First-principles data

| crystal | system | functional | remark | result |
|---|---|---|---|---|
| a-Si3N4 surface model with 4.3 NH2 sites and 4.3 NH sites per nm² | etch step (*N)3Si(OH) + H2O(g) → (*N)2Si(OH)2 + *NH (H2O breaking the Si-N back bond), fourfold-coordinated Si, initially 1.65 Å from O and 1.74/1.75/1.77 Å from its N neighbors, 1.77 Å bond dissociates, 1.16 nm² simulation cell | r2SCAN+rVV10 | its edge-sharing tetrahedra may be unusually reactive; one patch of a glass that a learned potential made; one site of one small amorphous model; the surface is metastable, as it has a lower form | dipole change Δμ per cell along the outward surface normal (adsorbed-product state minus starting surface) -0.15 e Å |
| α-cristobalite SiO2(101) with 4.9 single silanols per nm² | etch step (*O)3SiF + H2O(g) → (*O)2SiF(OH) + *OH (H2O breaking the Si-O back bond; biaxially strained by +4%), 1.76 nm² cell | r2SCAN+rVV10 | the reference surface relaxed to a lower form | dipole change Δμ per cell along the outward surface normal (adsorbed-product state minus starting surface) 0.28 e Å |
| Si(111):OH (one OH bound to each first-layer Si) | etch step (*Si)3Si(OH) + H2O(g) + H2O(g) → (*Si)2Si(OH)2 + *SiH + H2O(g) (H2O breaking the Si-Si back bond, with a second H2O as the proton's relay), simulation cell of 1.15 nm² | r2SCAN+rVV10 | the saddle covers only a later part of the step | difference in outward supercell dipole between the transition state and the starting surface (TS minus surface) 0.00 e Å |
| (110) surface of germanium with every outermost atom terminated by a single hydrogen atom | etch step (*Ge)(*GeH)2GeF + HF(g) → (*GeH)2GeF2 + *GeH (HF breaking the Ge-Ge back bond), simulation cell of 1.36 nm² | r2SCAN+rVV10 | - | difference in outward supercell dipole between the transition state and the starting surface (TS minus surface) -0.11 e Å; Hirshfeld (stockholder) charge of the reacting fluorine atom in the activated complex -0.10 e; Hirshfeld (stockholder) charge of the reacting hydrogen atom in the activated complex 0.08 e; dipole change Δμ per cell along the outward surface normal (adsorbed-product state minus starting surface) -0.28 e Å |